Calculated properties

Formula & System & Method & Remark & Result \\
\hline
an N dangling bond (backed by three Ga) near the interface of SiO2 on the polar faces of Al0.25Ga0.75N & 1.0 Å into the Al0.25Ga0.75N from interface 2, the N face, (000-1), of Al0.25Ga0.75N against SiO2, total charge 0, reaction: N• + H2 → N-H + H & r²SCAN & one path at one site in one model; not checked against measurements & energy of the initial state with respect to the neutral dangling bond plus free H$_2$ 0.71 eV; transition-state energy relative to the isolated neutral dangling bond and gas-phase H$_2$ 1.08 eV; E$_{FS}$ relative to neutral DB + H$_2$(g) 0.22 eV; reaction energy from isolated reactants to isolated products 0.10 eV \\
near-interface Si dangling bond with three C neighbours at nitrided SiO$_2$ on the (0001) and (000-1) faces of 4H-SiC & 0.7 Å into the 4H-SiC from interface 1, the Si face, (0001), of 4H-SiC against nitrided SiO2, total charge 0, reaction: Si• + H2 → Si-H + H & HSE06 & one path at one site in one model; this method missed its lab check & energy of the initial state with respect to the neutral dangling bond plus free H$_2$ 0.24 eV; transition-state energy relative to the isolated neutral dangling bond and gas-phase H$_2$ 0.85 eV; reaction energy from isolated reactants to isolated products 0.68 eV \\
a Si dangling bond (backed by two Si and one O) near the interface of Hf0.5Zr0.5O2/SiO2 on Si(001) & 0.6 Å into the Si from interface 1, the upper (001) face of Si against SiO2, total charge 0, reaction: Si• + H2 → Si-H + H & HISS & one path at one site in one model; the released atom ends up bonded, not free; the same calculation in HSE06 missed its lab check & energy of the initial state with respect to the neutral dangling bond plus free H$_2$ 0.11 eV; transition-state energy relative to the isolated neutral dangling bond and gas-phase H$_2$ 1.13 eV; E$_{FS}$ relative to neutral DB + H$_2$(g) 0.27 eV; reaction energy from isolated reactants to isolated products 0.93 eV \\
Si_2O≡Si• defect near the interface of the Al-doped HfO$_2$/SiO$_2$/Si(001) stack & 0.5 Å into the Si from interface 1, the upper (001) face of Si against SiO2, total charge 0, reaction: Si• + H2 → Si-H + H & RPBE & one path at one site in one model; the same calculation in HSE06 missed its lab check & energy of the initial state with respect to the neutral dangling bond plus free H$_2$ 0.17 eV; transition-state energy relative to the isolated neutral dangling bond and gas-phase H$_2$ 1.22 eV; reaction energy from isolated reactants to isolated products 1.10 eV \\
Ga3≡N• dangling bond near the Si$_3$N$_4$/polar GaN interfaces & 0.8 Å into the GaN from interface 2, the N face, (000-1), of GaN against Si3N4, total charge 0, reaction: N• + H2 → N-H + H & RPBE & one path at one site in one model; the released atom ends up bonded, not free; the start is hardly a minimum; the reactants have a lower arrangement; not checked against measurements & energy of the initial state with respect to the neutral dangling bond plus free H$_2$ 0.78 eV \\
C dangling bond (backed by three C) near the interface of SiO2 on diamond(111) & 0.7 Å into the diamond from interface 1, total charge 0, reaction: C• + H2 → C-H + H & LC-ωPBE & one path at one site in one model; not checked against measurements & energy of the initial state with respect to the neutral dangling bond plus free H$_2$ 0.08 eV; transition-state energy relative to the isolated neutral dangling bond and gas-phase H$_2$ 0.74 eV; E$_{FS}$ relative to neutral DB + H$_2$(g) 0.00 eV; reaction energy from isolated reactants to isolated products -0.05 eV \\
silicon dangling bond back-bonded to one oxygen and two germanium atoms near the interface of HfO$_2$/SiO$_2$ on Si$_{0.75}$Ge$_{0.25}$(001) biaxially strained to match silicon & 0.4 Å into the Si0.75Ge0.25 from interface 4, the lower (001) face of Si0.75Ge0.25 against SiO2, total charge 0, reaction: Si• + H2 → Si-H + H & HSE06 & one path at one site in one model; the released atom ends up bonded, not free; this method missed its lab check & energy of the initial state with respect to the neutral dangling bond plus free H$_2$ -0.11 eV; transition-state energy relative to the isolated neutral dangling bond and gas-phase H$_2$ 0.89 eV; reaction energy from isolated reactants to isolated products 0.89 eV \\
Ga3≡N• dangling bond near the Si$_3$N$_4$/polar Al$_{0.25}$Ga$_{0.75}$N interfaces & 0.9 Å into the Al0.25Ga0.75N from interface 2, the N face, (000-1), of Al0.25Ga0.75N against Si3N4, total charge 0, reaction: N• + H2 → N-H + H & RPBE & one path at one site in one model; the released atom ends up bonded, not free; the start is hardly a minimum; not checked against measurements & energy of the initial state with respect to the neutral dangling bond plus free H$_2$ 1.20 eV \\
a Si dangling bond (backed by two Si and one Ge) near the interface of HfO2/SiO2 on Si0.5Ge0.5(001) strained to Si & 0.5 Å into the Si0.5Ge0.5 from interface 1, the upper (001) face of Si0.5Ge0.5 against SiO2, total charge 0, reaction: Si• + H2 → Si-H + H & r2SCAN+rVV10 & one path at one site in one model; the bonds that change differ from those named; the released atom ends up bonded, not free; the same calculation in HSE06 missed its lab check & energy of the initial state with respect to the neutral dangling bond plus free H$_2$ -0.35 eV; transition-state energy relative to the isolated neutral dangling bond and gas-phase H$_2$ 1.10 eV; E$_{FS}$ relative to neutral DB + H$_2$(g) -0.14 eV; reaction energy from isolated reactants to isolated products 1.18 eV \\
a Ge dangling bond (backed by two O and one Ge) near the interface of GeO2 on Ge(001) (model 2) & 1.1 Å into the amorphous GeO2 from interface 1, total charge 0, reaction: Ge• + H2 → Ge-H + H & r2SCAN+rVV10 & one path at one site in one model; not checked against measurements & energy of the initial state with respect to the neutral dangling bond plus free H$_2$ -0.05 eV; transition-state energy relative to the isolated neutral dangling bond and gas-phase H$_2$ 1.27 eV; reaction energy from isolated reactants to isolated products 1.40 eV \\
Si3≡Si• dangling bond near the SiO$_2$/Si(001) interface & 0.7 Å into the Si from interface 2, total charge 0, reaction: Si• + H2 → Si-H + H & LC-ωPBE & one path at one site in one model; the released atom ends up bonded, not free; an end point may not be fully relaxed; the same calculation in HSE06 missed its lab check & energy of the initial state with respect to the neutral dangling bond plus free H$_2$ 0.05 eV; reaction energy from isolated reactants to isolated products 0.98 eV \\
SiO$_2$ on Si$_{0.5}$Ge$_{0.5}$(001) pseudomorphic to Si & Si dangling bond (backed by two Si and one Ge, a model of the Pb1 centre) near the interface, 1.0 Å into the Si0.5Ge0.5 from interface 1, total charge 0, reaction: Si• + H2 → Si-H + H & HISS & one path at one site in one model; the same calculation in HSE06 missed its lab check & energy of the initial state with respect to the neutral dangling bond plus free H$_2$ 0.12 eV; transition-state energy relative to the isolated neutral dangling bond and gas-phase H$_2$ 1.32 eV; E$_{FS}$ relative to neutral DB + H$_2$(g) 1.15 eV; reaction energy from isolated reactants to isolated products 1.14 eV \\
a Ge dangling bond (backed by two Si and one Ge) near the interface of SiO2 on relaxed Si0.25Ge0.75(001) & 0.9 Å into the Si0.25Ge0.75 from interface 1, total charge 0, reaction: Ge• + H2 → Ge-H + H & r2SCAN+rVV10 & one path at one site in one model; the released atom ends up bonded, not free; the same calculation in HSE06 missed its lab check & energy of the initial state with respect to the neutral dangling bond plus free H$_2$ -0.10 eV; transition-state energy relative to the isolated neutral dangling bond and gas-phase H$_2$ 0.56 eV; reaction energy from isolated reactants to isolated products 1.35 eV \\
Ge dangling bond back-bonded to three Si atoms near the SiO$_2$/relaxed Si$_{0.75}$Ge$_{0.25}$(001) interface & 0.5 Å into the Si0.75Ge0.25 from interface 2, total charge 0, reaction: Ge• + H2 → Ge-H + H & r2SCAN+rVV10 & one path at one site in one model; the same calculation in HSE06 missed its lab check & energy of the initial state with respect to the neutral dangling bond plus free H$_2$ -0.10 eV; reaction energy from isolated reactants to isolated products 1.47 eV \\
As DB [one Al, one Ga, one In back-bonded] near the Al$_2$O$_3$/As-terminated In$_{0.5}$Ga$_{0.5}$As(001) interface & 1.1 Å into the In0.5Ga0.5As from interface 1, the upper As-terminated (001) face of In0.5Ga0.5As against Al2O3, total charge 0, reaction: As• + H2 → As-H + H & HISS & one path at one site in one model; the released atom ends up bonded, not free; not checked against measurements & energy of the initial state with respect to the neutral dangling bond plus free H$_2$ 0.30 eV; E$_{FS}$ relative to neutral DB + H$_2$(g) -0.09 eV; reaction energy from isolated reactants to isolated products 1.65 eV \\
Ge3≡Ge• dangling bond near the SiO$_2$/Ge(001) interface & 1.1 Å into the Ge from interface 2, total charge 0, reaction: Ge• + H2 → Ge-H + H & r²SCAN & one path at one site in one model; not checked against measurements & energy of the initial state with respect to the neutral dangling bond plus free H$_2$ -0.04 eV; reaction energy from isolated reactants to isolated products 1.56 eV \\
an N dangling bond (backed by three Ga) near the interface of HfO2 on GaN(0001) & 1.1 Å into the GaN from interface 2, the N face, (000-1), of GaN against HfO2, total charge 0, reaction: N• + H2 → N-H + H & HISS & one path at one site in one model; the released atom ends up bonded, not free; may include a change elsewhere in the stack; the start is hardly a minimum; not checked against measurements & energy of the initial state with respect to the neutral dangling bond plus free H$_2$ 0.71 eV \\
threefold-coordinated N with a dangling bond (bonded to three Ga) near the Al$_2$O$_3$/GaN(0001) interface & 1.0 Å into the GaN from interface 2, the N face, (000-1), of GaN against Al2O3, total charge 0, reaction: N• + H2 → N-H + H & HSE06 & one path at one site in one model; the start is hardly a minimum; not checked against measurements & energy of the initial state with respect to the neutral dangling bond plus free H$_2$ 0.55 eV \\
dangling bond on a Ga atom back-bonded to two Sb and one O, near the interface between Al$_2$O$_3$ and GaSb(001) terminated by Ga & 0.2 Å into the GaSb from interface 1, the upper cation-terminated (001) face of GaSb against Al2O3, total charge 0, reaction: Ga• + H2 → Ga-H + H & HISS & one path at one site in one model; the released atom ends up bonded, not free; not checked against measurements & energy of the initial state with respect to the neutral dangling bond plus free H$_2$ 0.24 eV; transition-state energy relative to the isolated neutral dangling bond and gas-phase H$_2$ 1.74 eV; reaction energy from isolated reactants to isolated products 1.49 eV \\
an N dangling bond (backed by three Ga) near the interface of SiO2 on GaN(1-100) & 0.7 Å into the GaN from interface 2, total charge 0, reaction: N• + H2 → N-H + H & RPBE & one path at one site in one model; not checked against measurements & energy of the initial state with respect to the neutral dangling bond plus free H$_2$ 0.09 eV; transition-state energy relative to the isolated neutral dangling bond and gas-phase H$_2$ 0.40 eV; E$_{FS}$ relative to neutral DB + H$_2$(g) -0.13 eV; reaction energy from isolated reactants to isolated products -0.21 eV \\
Si dangling bond with two Si and one O back bonds near the Si(001)/Al$_2$O$_3$ interface & 0.6 Å into the Si from interface 2, the lower (001) face of Si against Al2O3, total charge 0, reaction: Si• + H2 → Si-H + H & r²SCAN & one path at one site in one model; the released atom ends up bonded, not free; the same calculation in HSE06 missed its lab check & energy of the initial state with respect to the neutral dangling bond plus free H$_2$ 0.08 eV; transition-state energy relative to the isolated neutral dangling bond and gas-phase H$_2$ 0.97 eV; reaction energy from isolated reactants to isolated products 1.16 eV \\
Ge3≡Ge• dangling bond near the Al$_2$O$_3$/Ge(001) interface & 0.6 Å into the Ge from interface 2, the lower (001) face of Ge against Al2O3, total charge 0, reaction: Ge• + H2 → Ge-H + H & LC-ωPBE & one path at one site in one model; the released atom ends up bonded, not free; an end point may not be fully relaxed; not checked against measurements & energy of the initial state with respect to the neutral dangling bond plus free H$_2$ 0.16 eV; transition-state energy relative to the isolated neutral dangling bond and gas-phase H$_2$ 1.43 eV; reaction energy from isolated reactants to isolated products 1.28 eV \\
Si dangling bond with two Si and one O back bonds near the Si(001)/HfO$_2$ interface & 0.6 Å into the Si from interface 2, the lower (001) face of Si against HfO2, total charge 0, reaction: Si• + H2 → Si-H + H & HSE06 & one path at one site in one model; the released atom ends up bonded, not free; this method missed its lab check & energy of the initial state with respect to the neutral dangling bond plus free H$_2$ 0.27 eV; transition-state energy relative to the isolated neutral dangling bond and gas-phase H$_2$ 0.99 eV; E$_{FS}$ relative to neutral DB + H$_2$(g) 0.26 eV; reaction energy from isolated reactants to isolated products 0.96 eV \\
Si dangling bond with two N and one O back bonds near the Si(001)/Si$_4$O$_5$N$_2$ interface & 1.9 Å into the amorphous Si4O5N2 from interface 1, total charge 0, reaction: Si• + H2 → Si-H + H & r²SCAN & one path at one site in one model; not checked against measurements & energy of the initial state with respect to the neutral dangling bond plus free H$_2$ -0.04 eV; transition-state energy relative to the isolated neutral dangling bond and gas-phase H$_2$ 0.57 eV; E$_{FS}$ relative to neutral DB + H$_2$(g) 0.48 eV; reaction energy from isolated reactants to isolated products 0.57 eV \\